First-principles data

| compound | space group | system | theory | remark | result |
|---|---|---|---|---|---|
| CdTe3Zn2 | P3m1 | (11-20)-oriented surface, 6.5 Å thick film | LDA | - | average distance from each atom to its closest neighbor 2.596 Å; slab thickness between the outermost nuclei 4.994 Å; shortest interatomic distance 2.548 Å |
| Ge2N8SiSn3 | Pm | sulfur at the nitrogen position (site 1 of 8), dopant: S, 6.25% | LDA | doubtful: the moment doesn't fit the electron count, so bands are partly filled on this k-mesh | total spin moment per cell 0.583 μ_B; highest spin moment of any atom 0.062 μ_B |
| TaNbC2 | R-3m | Hf substituting for Nb, 1 in 7 | GGA-PBE | - | D(E) averaged from about 0.4 eV below to about 0.4 eV above E_F 0.310 states/eV per atom |
| ordered Cd0.5Zn0.5Se | R3m | (11-20)-oriented surface, 6.2 Å thick film | GGA-PBE | - | E_vac − E_CBM 3.93 eV |
| Co2P2Sr | I4/mmm | (101)-oriented surface, 10.6 Å thick film | r²SCAN | doubtful: it includes the strain energy of another functional's geometry | surface energy γ 1.27 J/m² |
| BiP4SbSn2Sr4 | I4mm | - | GGA-PBE | - | D(E) averaged from about 0.4 eV below to about 0.4 eV above E_F 0.278 states/eV per atom; modulus of rigidity (Hill average) 21.97 GPa; isotropic Young's modulus in the Voigt–Reuss–Hill (VRH) scheme 56.18 GPa; highest Γ-point phonon frequency of the simulation cell 333.9 cm⁻¹; ΔH_mix relative to Sr2SnBiP2 (P4mm) and Sr2SnSbP2 (P4mm) 0.433 meV/atom |
| VRh2Sn | I4/mmm | (100) surface, 8.0 Å film | GGA-PBEsol | - | calculated energy gap 0.00 eV |
| Ni4AuCuSn2 | R-3m | neutral Ni-on-Sn antisite, 32-atom cell, from the pure elements | r²SCAN | - | energy of formation 1.25 eV |
| CdI2-type platinum diselenide | - | two-dimensional crystal, 3L | PBE+D3(BJ) | - | WF 4.70 eV |
| MoS3TaTe | P3m1 | neutral molybdenum vacancy defect, 24-atom supercell | rev-vdW-DF2 | - | D(E) averaged from about 0.4 eV below to about 0.4 eV above E_F 0.791 states/eV per atom |
| CdMgO3Zn | Cm | neutral interstitial hydrogen, +1% biaxial (11-20) strain, 24-atom supercell, elemental reference states | WC | doubtful: it includes the strain energy of another functional's geometry | energy of formation 1.17 eV |
| Al4TeSeS2 | - | neutral S vacancy (site 2 of 2) in a sheet, 32-atom cell | GGA-PBEsol | doubtful | E_vac − E_CBM 4.31 eV |
| Bi2GeTe4 | - | bromine at the tellurium position (3-fold site) in a sheet, substituted fraction x = 1/16 | PET-OMat-S (machine-learned potential) | - | substitution energy E_sub -0.49 eV |
| D03 Fe3Ga | - | - | GGA-PBEsol | - | ΔE_f -0.13 eV/atom |
| AlGa2P2Sb | Imm2 | iron at the gallium position (next to 2 P and 2 Sb), doped at 1 in 10, biaxially strained by -2.25% in the (001) plane (tetragonal {001}) | r²SCAN | - | total spin moment per cell 3 μ_B; highest spin moment of any atom 2.535 μ_B |
| AuCuSn2 | P-3m1 | (11-20)-oriented surface, 4.2 Å thick film | GGA-PBEsol | - | surface energy γ 0.84 J/m² |
| PtAs2 | P-3m1 | (11-20) surface, 9.0 Å film | GGA-PBE | - | surface energy γ 0.73 J/m² |
| BaCuFTe | P4/nmm | (100)-oriented surface, 6.5 Å thick film | MS2 | - | ionization potential (IP) 2.89 eV |
| ordered Mg0.5Zn0.5O | Ama2 | aluminum at the zinc position (site 1 of 2), substituted fraction x = 1/8 | LDA | doubtful: it includes the strain energy of another functional's geometry | substitution energy E_sub -2.75 eV |
| SSeW | Cm | two-dimensional crystal, 3L | rev-vdW-DF2 | doubtful | E_vac − E_CBM 3.99 eV |
| AsNb6P5 | C2 | - | SevenNet-0+D3(BJ) (machine-learned potential) | - | modulus of rigidity (Hill average) 72.13 GPa; isotropic Young's modulus in the Voigt–Reuss–Hill (VRH) scheme 191.9 GPa |
| CMoTi | P3m1 | (11-20)-oriented surface, 6.0 Å thick film | GGA-PBEsol | - | average distance from each atom to its closest neighbor 2.037 Å; slab thickness between the outermost nuclei 4.494 Å; shortest interatomic distance 1.968 Å |
| As3Ga2In | Cmc2_1 | - | PET-OMAD-S (machine-learned potential) | - | atomic volume 24.5 Å3/atom |
| 6R-CaSi2 | R-3m | Sr substituting for Ca, 1 in 8 | GGA-PBEsol | doubtful: it includes the strain energy of another functional's geometry | substitution energy E_sub 0.07 eV |